Computed values

With DFT (PBE), we obtain for KLaSn2O6 (space group No. 123) (+2% (110) biaxial strain) (remark: doubtful) a hole mass (harmonic mean over directions) of 2.046 m_e.

Calculations on CdHg2Zn2S5 (space group No. 44) (-1.5% (010) biaxial strain) with DFT (PBE) yield a hole mass (harmonic mean over directions) of 0.236 m_e, an energy relative to the unstrained cell of 3.376 meV/atom and a mean in-plane stress, positive in tension of -1.410 GPa.

Calculations on Ti2Pt2GeSi (space group No. 160) (+1% (11-20) biaxial strain) with DFT (PBEsol) yield a hole mass (harmonic mean over directions) of 0.678 m_e, an energy relative to the unstrained cell of 3.031 meV/atom and a mean in-plane stress, positive in tension of 2.817 GPa.

With DFT-LDA, we obtain for CuGaSiO4 (space group I212121) (at 3 GPa) (remark: doubtful) a hole mass (harmonic mean over directions) of 8.117 m_e.

With TPSS, we obtain for Zr2HfTiO8 (space group P1) (+1% biaxial strain in the (100) plane) a hole mass (harmonic mean over directions) of 3.122 m_e, an energy relative to the unstrained cell of 2.204 meV/atom and a mean in-plane stress, positive in tension of 3.568 GPa.

With WC, we obtain for BaPbSn2O6 (space group No. 123) (remark: doubtful) a hole mass (harmonic mean over directions) of 1.528 m_e.

With SCAN, we obtain for Cd3HgZn2Te6 (space group No. 156) (P = 3 GPa) a hole mass (harmonic mean over directions) of 0.164 m_e.

With DFT (PBEsol), we obtain for Mg4GeSiO8 (space group No. 216) a hole mass (harmonic mean over directions) of 2.121 m_e, a shear modulus (Hill average) of 107.6 GPa, a Young's modulus (Hill average) of 267.5 GPa, an elastic constant C11 of 297.0 GPa and an elastic constant C12 of 112.0 GPa.

With DFT (PBEsol), we obtain for PZT 50/50 (space group No. 160) (+1.6% biaxial strain in (0001), no Poisson relaxation) a hole mass (harmonic mean over directions) of 0.668 m_e, an energy relative to the unstrained cell of 6.516 meV/atom and a mean in-plane stress, positive in tension of 5.148 GPa.

With PBE+D3(BJ), we obtain for wurtzite aluminum nitride (P = 3 GPa) a hole mass (harmonic mean over directions) of 0.659 m_e.

Calculations on LiAgAu2I8 (space group No. 2) with DFT (r2SCAN) (remark: doubtful: the gap is so narrow that the bands may be inverted) yield a hole mass (harmonic mean over directions) of 1.099 m_e.

With DFT-LDA, we obtain for Ag5Ti2F13 (space group No. 12) (remark: doubtful) a hole mass (harmonic mean over directions) of 3.837 m_e.

Calculations on SrHfSi3O9 (space group No. 188) with DFT (PBEsol) yield a hole mass (harmonic mean over directions) of 2.827 m_e.

Calculations on Sn5Zn3S7Se (space group No. 156) with DFT (PBE) (remark: doubtful: the gap is so narrow that the bands may be inverted) yield a hole mass (harmonic mean over directions) of 0.467 m_e.

With DFT (r2SCAN), we obtain for Mg5Zn2O7 (space group C2/m) a hole mass (harmonic mean over directions) of 2.091 m_e.

With PBE+D3(BJ), we obtain for Sb2SSeI2 (space group No. 11) (-0.8% uniaxial strain parallel to [001]) (remark: doubtful) a hole mass (harmonic mean over directions) of 0.683 m_e.